DFT results

| Crystal | System | Functional | Remark | Result |
|---|---|---|---|---|
| wurtzite aluminium nitride | pair made of carbon replacing nitrogen and germanium replacing aluminum, energetically preferred configuration in each charge state | HSE06 | not checked against measurements | (+1/0) charge transition level above the VBM at -1.5% hydrostatic volume change 0.893 eV; (+1/0) charge transition level above the VBM at +1.5% hydrostatic volume change 0.898 eV; thermodynamic transition level ε(+1/0) relative to the valence band maximum under -2% biaxial strain in the (001) plane 0.952 eV; thermodynamic transition level ε(+1/0) relative to the valence band maximum under +2% biaxial strain in the (001) plane 0.821 eV; CTL (+1/0) from the valence band edge at -1% strain, [100] uniaxial loading, most favourable orientation 0.912 eV; CTL (+1/0) from the valence band edge at +1% strain, [100] uniaxial loading, most favourable orientation 0.883 eV |
| gas-phase reaction ScCp2Cl → ScCpCl + Cp | - | r2SCAN-D4//PBE0-D3(BJ) | not checked against measurements | molar enthalpy of reaction at 298 K 398.6 kJ mol⁻¹ |
| (001)-cut slab of θ-Al2O3 (C2/m) with 6 cationic layers and vacuum on both sides | orientation given for a 11.8 × 2.9 × 5.6 Å bulk cell, uncapped film at its equilibrium in-plane lattice constants, areas referred to the as-cut film | r2SCAN+rVV10 | not checked against measurements; the film left that phase as it relaxed, and what it became depends on the search | ⟨d_bond⟩ in cation layer 1 from the surface (both faces averaged) 1.766 angstrom; ⟨d_bond⟩ in cation layer 2 from the surface (both faces averaged) 1.864 angstrom; ⟨d_bond⟩ in cation layer 3 from the surface (both faces averaged) 1.876 angstrom |
| amorphous Si3N4 with 4.3×10¹⁴ cm⁻² NH2 and 4.3×10¹⁴ cm⁻² NH | reaction N-H* + SiMe2(C2H4CF3)(NMe2) → N-SiMe2(C2H4CF3)* + HNMe2 (SiMe2(C2H4CF3)(NMe2) = (dimethylamino)dimethyl(3,3,3-trifluoropropyl)silane), A = 1.16 nm² per cell | HSE06-D3(BJ)//r2SCAN+rVV10 | not checked against measurements; its edge-sharing tetrahedra may be unusually reactive; one patch of a glass that a learned potential made; the slab has a lower form | reaction energy before product desorption, relative to the separated reactants -1.16 eV; ΔE_rxn (separated reactants → separated products) -0.67 eV; desorption energy of the gaseous by-product 0.49 eV |